DFT results

crystal & symmetry & case & method & result \\
\hline
Mn3Zn5 & Cmmm & - & DFT-r2SCAN & elastic shear modulus 43 GPa; tensile modulus 111 GPa \\
O9 Sc1 V3 & C2/c, no. 15 & (100) surface plane & DFT-r2SCAN & surface energy 0.78 J/m² \\
Ca1 Mn1 O6 Te1 & P312, no. 149 & - & r²SCAN+U & magnetization M 0.00 μB per atom \\
Nb2 Te6 Ti1 & C2/m, no. 12 & - & r²SCAN+D4 & E$_{f}$ -0.62 eV atom⁻¹ \\
γ-Mg$_{2}$GeO$_{4}$ & - & (100) surface plane & r²SCAN+U & surface energy 1.66 J/m² \\
Ca16 Cr15 O48 Te1 & P$\bar{1}$, no. 2 & - & r²SCAN+U & elastic shear modulus 96 GPa; tensile modulus 247 GPa \\
Al15 As16 Bi1 S48 & Cm, no. 8 & - & optB86b-vdW & E$_{f}$ -0.59 eV atom⁻¹ \\
Ca35 N12 Pt1 Te18 & P1, no. 1 & - & r²SCAN+rVV10 & elastic shear modulus 34 GPa; tensile modulus 83 GPa \\